Al5As3S3 in Pmm2 | the RPA on formation and cohesion (on r²SCAN's orbitals) (remark: from grey As) | RPA energy of formation ΔE_f: -0.94 eV atom⁻¹
CaAl2O4 in P21, monoclinic | the RPA on formation and cohesion (on r²SCAN's orbitals) | RPA energy of formation ΔE_f: -3.38 eV atom⁻¹ | cohesive energy in the random-phase approximation: 5.92 eV atom⁻¹ [observed: CaAl2O4 (P21/c): formation enthalpy = -2323 kJ/mol (298 K)]